DFT results

When polar orthorhombic (Pca21) HfO2 with Zr on 50% of the cation sites, with the dopants filling adjacent cation planes in turn, normal to the polar phase's a axis (stress-free, Hf16Zr16O64 cell, single domain, axis 1 the long one and 3 along the polarization as counted from fluorite) is calculated with DFT (PBEsol) (remark: not checked against measurements), the piezoelectric coefficient e33 is -1.45 C/m², the piezoelectric coefficient e31 is -1.54 C/m², the piezoelectric coefficient e32 is -1.60 C/m², the piezoelectric coefficient e15 is -0.24 C/m² and the piezoelectric coefficient e24 is 0.73 C/m². When wurtzite AlN co-doped with Sr (12.5% of cation sites) and Sn (12.5% of cation sites) (stress-free, one quasi-random Al36Sr6Sn6N48 cell, single domain) is calculated with DFT (r2SCAN) (remark: not checked against measurements), the piezoelectric coefficient e33 is 1.06 C/m², the piezoelectric coefficient e31 is -0.49 C/m², the piezoelectric coefficient e15 is -0.35 C/m² and the effective piezoelectric stress coefficient e31,f of a clamped film is -0.85 C/m². We ran DFT (LDA) on wurtzite AlN with Y on 8.33% of the cation sites ((0001) film at +1% biaxial strain, one quasi-random Al44Y4N48 cell, single domain) (remark: not checked against measurements) and found that its piezoelectric coefficient e33 is 2.08 C/m², its piezoelectric coefficient e31 is -0.68 C/m², its piezoelectric coefficient e15 is -0.31 C/m² and its effective piezoelectric stress coefficient e31,f of a clamped film is -1.52 C/m². We ran DFT (r2SCAN) on wurtzite AlN co-doped with Be (8.33% of cation sites) and Ti (8.33% of cation sites) (stress-free, one quasi-random Al40Be4Ti4N48 cell, single domain) (remark: not checked against measurements) and found that its piezoelectric coefficient e33 is 1.69 C/m², its piezoelectric coefficient e31 is -0.49 C/m², its piezoelectric coefficient e15 is -0.19 C/m² and its effective piezoelectric stress coefficient e31,f of a clamped film is -1.08 C/m². We ran DFT (PBEsol) on wurtzite GaN co-doped with Li (4.17% of cation sites) and Zr (8.33% of cation sites) (stress-free, one quasi-random Ga42Zr4Li2N48 cell, single domain) (remark: not checked against measurements) and found that its piezoelectric coefficient e33 is 1.06 C/m², its piezoelectric coefficient e31 is -0.46 C/m², its piezoelectric coefficient e15 is -0.29 C/m² and its effective piezoelectric stress coefficient e31,f of a clamped film is -0.80 C/m². When Pca2₁ HfO2 with 6.25% Ti on the cation sites ((111) film at +3% biaxial strain, one quasi-random Hf30Ti2O64 cell, single domain, axis 1 the long one and 3 along the polarization as counted from fluorite) is calculated with r2SCAN+rVV10 (remark: not checked against measurements; linear only in small strains), the piezoelectric coefficient e33 is -3.24 C/m², the piezoelectric coefficient e31 is -6.22 C/m², the piezoelectric coefficient e32 is -3.64 C/m², the piezoelectric coefficient e15 is -1.07 C/m² and the piezoelectric coefficient e24 is 0.44 C/m². When Y/Ta co-substituted Pca2₁ ZrO2 (Y on 6.25% of cation sites, Ta on 6.25% of cation sites) ((001) film at 0% biaxial strain, one quasi-random Zr28Y2Ta2O64 cell, single domain, axis 1 the long one and 3 along the polarization as counted from fluorite) is calculated with DFT (LDA) (remark: not checked against measurements), the piezoelectric coefficient e33 is -1.79 C/m², the piezoelectric coefficient e31 is -1.23 C/m², the piezoelectric coefficient e32 is -1.66 C/m², the piezoelectric coefficient e15 is -0.16 C/m² and the piezoelectric coefficient e24 is 0.80 C/m². When Pca2₁ ZrO2 with 6.25% Ce on the cation sites (stress-free, one quasi-random Zr30Ce2O64 cell, single domain, axis 1 the long one and 3 along the polarization as counted from fluorite) is calculated with DFT (LDA) (remark: not checked against measurements), the piezoelectric coefficient e33 is -1.90 C/m², the piezoelectric coefficient e31 is -1.12 C/m², the piezoelectric coefficient e32 is -1.73 C/m², the piezoelectric coefficient e15 is -0.13 C/m² and the piezoelectric coefficient e24 is 0.78 C/m².